Computed values

low quartz (SiO2), Fe at an interstitial site, overall spin moment 3 μB when the defect charge is +1, 4 μB when it is 0, metastable arrangement when it is 0 / r2SCAN (remark: from an extrapolated curve; such values missed their lab check) / reorganization energy in charge state 0, from the optimized geometry of charge state +1: 2.05 eV / Huang–Rhys factor in charge state 0, starting from the geometry of charge state +1: 60
wurtzite GaN in P6_3mc, Ir at an interstitial site, overall spin moment 0 μB when the defect charge is +3, 1 μB when it is +2, metastable arrangement when it is +2 / DD-r2SCAN (remark: one charge is never the lowest (negative U); such values missed their lab check) / reorganization energy in charge state +3, from the optimized geometry of charge state +2: 1.13 eV / Huang–Rhys factor in charge state +3, starting from the geometry of charge state +2: 32 / effective phonon energy at charge +3, +3/+2 configuration coordinate: 32 meV / reorganization energy in charge state +2, from the optimized geometry of charge state +3: 1.03 eV / Huang–Rhys factor in charge state +2, starting from the geometry of charge state +3: 32 / effective phonon energy at charge +2, +3/+2 configuration coordinate: 29 meV
m-HfO2, P substitutional on Hf, overall spin moment 0 μB when the defect charge is +1, 1 μB when it is 0, metastable arrangement when it is +1 / r2SCAN (remark: one charge is never the lowest (negative U); such values missed their lab check) / reorganization energy in charge state +1, from the optimized geometry of charge state 0: 2.21 eV
β-Si3N4 in P6_3/m, C substitutional on N, 3-fold Si-coordinated N site, mean distance 1.74 Å, total magnetic moment 1 μB for q = 0 and 0 μB for q = -1, metastable configuration for q = 0 / DD-r2SCAN (remark: such values missed their lab check) / reorganization energy in charge state 0, from the optimized geometry of charge state -1: 0.83 eV / Huang–Rhys factor in charge state 0, starting from the geometry of charge state -1: 9.6 / effective phonon energy at charge 0, 0/-1 configuration coordinate: 78 meV / reorganization energy in charge state -1, from the optimized geometry of charge state 0: 0.84 eV / Huang–Rhys factor in charge state -1, starting from the geometry of charge state 0: 9.3 / effective phonon energy at charge -1, 0/-1 configuration coordinate: 82 meV
diamond cubic Si in Fd-3m, B on Si's site next to Zn on Si's site, net spin 1 μB at charge 0 and 0 μB at charge -1 / HISS (remark: the spin is unsure; such values missed their lab check) / reorganization energy in charge state 0, from the optimized geometry of charge state -1: 0.15 eV / Huang–Rhys factor in charge state 0, starting from the geometry of charge state -1: 5.9 / effective phonon energy at charge 0, 0/-1 configuration coordinate: 25 meV / reorganization energy in charge state -1, from the optimized geometry of charge state 0: 0.19 eV / Huang–Rhys factor in charge state -1, starting from the geometry of charge state 0: 6.2 / effective phonon energy at charge -1, 0/-1 configuration coordinate: 30 meV
C in Fd-3m, H at an interstitial site, net spin moment: 1 μB for charge 0, 0 μB for charge -1 / HISS (remark: such values missed their lab check) / reorganization energy in charge state 0, from the optimized geometry of charge state -1: 0.12 eV / Huang–Rhys factor in charge state 0, starting from the geometry of charge state -1: 1.0 / effective phonon energy at charge 0, 0/-1 configuration coordinate: 119 meV / reorganization energy in charge state -1, from the optimized geometry of charge state 0: 0.14 eV / Huang–Rhys factor in charge state -1, starting from the geometry of charge state 0: 1.1 / effective phonon energy at charge -1, 0/-1 configuration coordinate: 122 meV
beta-Ga2O3, C at an interstitial site, net spin moment: 0 μB for charge +4, 1 μB for charge +3 / HSE06 (remark: one charge is never the lowest (negative U); such values missed their lab check) / reorganization energy in charge state +4, from the optimized geometry of charge state +3: 2.27 eV / Huang–Rhys factor in charge state +4, starting from the geometry of charge state +3: 49 / effective phonon energy at charge +4, +4/+3 configuration coordinate: 44 meV / effective phonon energy at charge +3, +4/+3 configuration coordinate: 47 meV
4H-SiC in P63mc, Mg on Si's site next to a vacancy of C, on the hexagonal site of Si and the quasi-cubic site of C, net spin 1 μB at charge +1 and 0 μB at charge 0 / DD-r2SCAN (remark: such values missed their lab check) / reorganization energy in charge state +1, from the optimized geometry of charge state 0: 0.36 eV / Huang–Rhys factor in charge state +1, starting from the geometry of charge state 0: 5.7 / effective phonon energy at charge +1, +1/0 configuration coordinate: 54 meV / reorganization energy in charge state 0, from the optimized geometry of charge state +1: 0.44 eV / Huang–Rhys factor in charge state 0, starting from the geometry of charge state +1: 6.5 / effective phonon energy at charge 0, +1/0 configuration coordinate: 61 meV
InGaZnO4 in P2/m, Al–vacancy complex (Al_Zn–V_O), ordered cations, at the O site with nearest neighbours 3 In + 1 Zn (d_avg = 2.12 Å), spin moment 0 μB in the +3 charge state and 1 μB in the +2 charge state / HISS (remark: one charge is never the lowest (negative U); the pair isn't bound at some charges; such values missed their lab check) / reorganization energy in charge state +3, from the optimized geometry of charge state +2: 1.14 eV / Huang–Rhys factor in charge state +3, starting from the geometry of charge state +2: 43 / effective phonon energy at charge +3, +3/+2 configuration coordinate: 22 meV / effective phonon energy at charge +2, +3/+2 configuration coordinate: 22 meV / emission linewidth at 0 K for hole capture by the +2 charge state: 0.46 eV
diamond-cubic Ge in Fd-3m, vacancy–F complex (V_Ge–F_i), net spin moment: 0 μB for charge +1, 1 μB for charge 0 / r2SCAN (remark: one charge would lose its carrier to a band; such values missed their lab check) / reorganization energy in charge state +1, from the optimized geometry of charge state 0: 0.06 eV / Huang–Rhys factor in charge state +1, starting from the geometry of charge state 0: 7.0 / effective phonon energy at charge +1, +1/0 configuration coordinate: 9 meV / reorganization energy in charge state 0, from the optimized geometry of charge state +1: 0.08 eV / Huang–Rhys factor in charge state 0, starting from the geometry of charge state +1: 9.1 / effective phonon energy at charge 0, +1/0 configuration coordinate: 9 meV
wurtzite AlN, Ru substitutional on Al, net spin moment: 1 μB for charge +2, 0 μB for charge +1 / HISS (remark: such values missed their lab check) / reorganization energy in charge state +2, from the optimized geometry of charge state +1: 0.66 eV / Huang–Rhys factor in charge state +2, starting from the geometry of charge state +1: 8.8 / effective phonon energy at charge +2, +2/+1 configuration coordinate: 66 meV / reorganization energy in charge state +1, from the optimized geometry of charge state +2: 0.70 eV / Huang–Rhys factor in charge state +1, starting from the geometry of charge state +2: 9.2 / effective phonon energy at charge +1, +2/+1 configuration coordinate: 67 meV